Calculated properties

- Ag2In2Te3S (space group C2), Va_Ag^{0} center, Ag-rich: r2SCAN+rVV10 formation energy 0.54 eV